DFT results

Crystal; Space group; Theory; Remark; Result
rhombohedral Bi₂PdSrO₆; R3; BEEF-vdW; doubtful; hole effective mass (harmonic mean over directions) 6.717 m₀
CdHg4S4Se; R3m; optB88-vdW; -; computed bandgap 0.00 eV
tetragonal ZnPd₂Ta; P4/mmm; r2SCAN; -; E_form -0.45 eV/atom
rhombohedral GaLiNiSr; R3m; PBEsol; without LO-TO splitting; highest optical phonon frequency at Γ 408 1/cm